DFT results

DFT (r2SCAN) gives the (2 0 1) facet of FeSi-type osmium monosilicide (P2_13) a surface energy of 2.42 J/m2. DFT (r2SCAN) gives the (1 2 1) facet of tetragonal As5BrCa8 (I-4) (remark: may be polar) a surface energy of 0.77 J/m2. r2SCAN+rVV10 predicts that the (1 0 1) facet of tetragonal BiF4Li (I4_1/a) has a surface energy of 0.55 J/m2. DFT (r2SCAN) gives the (2 1 3) facet of tetragonal Ag3La5 (I4/mcm) a surface energy of 0.80 J/m2. DFT (r2SCAN) gives the (101) surface of BiAsO4 (I41/a) a surface energy of 0.56 J/m2. DFT (PBEsol) gives the (2 1 3) facet of tetragonal In2Y3Zn (P4/mmm) a surface energy of 1.20 J/m2. DFT (r2SCAN) gives the (3 3 1) facet of cubic Co9S8 (nonacobalt octasulfide) (Fm-3m) a surface energy of 1.10 J/m2. DFT (r2SCAN) predicts that the (1 1 0) facet of orthorhombic GeTi (Pnma) has a surface energy of 1.42 J/m2. DFT (r2SCAN) gives the (0 0 1) facet of tetragonal Hf3O8Si (I-42m) a surface energy of 1.43 J/m2. DFT (r2SCAN) predicts that the (100) surface of TlSe-type InGaSe2 (I4/mcm) (remark: perhaps lowered by a distortion) has a surface energy of 0.19 J/m2. DFT (r2SCAN) predicts that the (0 0 1) facet of tetragonal InTi2V (P4/mmm) has a surface energy of 1.56 J/m2. DFT (r2SCAN) gives the (1 0 1) facet of monoclinic KS8Y5 (C2/m) a surface energy of 0.52 J/m2. DFT (r2SCAN) gives the (1 0 0) facet of cubic O3SrV a surface energy of 1.26 J/m2. r2SCAN+rVV10 gives the (-111) surface of P4O7Se (P-1) a surface energy of 0.18 J/m2. DFT (r2SCAN) gives the (1 0 0) facet of tetragonal MoN2Ti (P4/mmm) (remark: perhaps lowered by a distortion) a surface energy of 1.69 J/m2. r2SCAN+rVV10 gives the (1 0 3) facet of defect chalcopyrite cadmium gallium telluride a surface energy of 0.51 J/m2.